First-principles data

At the r2SCAN with HSE06 band edges level, α-FeSi2 on GaSb(001) (remark: this method failed a lab check: a barrier's change between two contacts on one III–V crystal; this method failed a lab check: a barrier's change between two nitrides or other such compounds on Si or Ge) shows an n-type SBH of 0.37 eV and a p-type SBH of 0.16 eV. According to r2SCAN+rVV10 with HSE06 band edges, Au(001) on BN(110) (zinc blende structure) has an n-type SBH of 2.75 eV. At the r2SCAN+rVV10 level, a Rb2O(100)/AlGa3N4(010) [wurtzite (11-20)] junction shows an interfacial work of separation of 0.33 J m-2, a minimum atom–atom distance between film and substrate of 3.02 Å and an interface dipole of -1.89 eV. According to HSE06+SOC, the Hg0.4375Zn0.5625S0.875Te0.125/AlAs0.8125Sb0.1875 heterojunction grown on Ge0.90625Sn0.09375(110) has a valence band offset Ev(first layer) − Ev(second layer) of -0.585 eV, a theoretical bandgap of the first layer of 1.274 eV and a theoretical bandgap of the second layer of 1.605 eV. According to r2SCAN+rVV10 with HSE06 band edges, a Ti8C5(01-12)/Sr3Ti2O7(001) stack (remark: this method failed a lab check: a barrier's change between two metals on one substrate) has an n-type SBH of -0.14 eV and a p-type SBH of 3.60 eV. According to DFT-r2SCAN, La2Sb on Si(110) has a γ_int of 0.18 J m-2. According to r2SCAN with hybrid band edges, an a-B0.9Sc0.1O1.29N0.14 gate dielectric on 4H-SiC (remark: a learned potential made the glass) has a hole injection barrier of 2.211 eV. According to a dielectric-dependent hybrid+SOC, the LaScO3/SrSnO3 heterojunction grown on SrSnO3(001) has a valence band offset Ev(first layer) − Ev(second layer) of 0.649 eV, a theoretical bandgap of the first layer of 6.173 eV and a theoretical bandgap of the second layer of 4.281 eV. At the r2SCAN+rVV10 level, a Ni3C(01-12)/MgWO4(010) junction (remark: this method failed a lab check: work of separation) shows an interfacial work of separation of 1.39 J m-2. At the r2SCAN+rVV10 level, a Ti5Te4(100)/SiS2(110) junction shows a minimum atom–atom distance between film and substrate of 2.65 Å and an interface dipole of 0.20 eV. At the r2SCAN+rVV10 level, a GeSe(100)/CaO(100) junction shows an interfacial work of separation of 0.55 J m-2, a minimum atom–atom distance between film and substrate of 1.90 Å and an interface dipole of 1.74 eV. According to r2SCAN+rVV10, a NiS(11-20)/Te(10-10) junction has a minimum atom–atom distance between film and substrate of 2.52 Å and an interface dipole of 0.67 eV. According to DFT-r2SCAN, the a-ZrO2/Pb3Co interface (remark: a learned potential made the glass; this method failed a lab check: effective work function on HfO₂) has an effective work function (EWF) of 4.264 eV. According to r2SCAN with HSE06 band edges, Zr3Pt on amorphous HfO2 (remark: a learned potential made the glass; doubtful) has a p-type SBH of 4.395 eV. At the dielectric-dependent PBE0 level, an a-HfO2 gate dielectric on Ge (remark: a learned potential made the glass; this method failed its lab check) shows a theoretical Eg of the dielectric of 6.233 eV. At the r2SCAN+rVV10 with HSE06 band edges level, KBiS2(10-14) deposited on SiO2(100) [I-42d] shows a valence band offset Ev(film) − Ev(substrate) of 3.79 eV.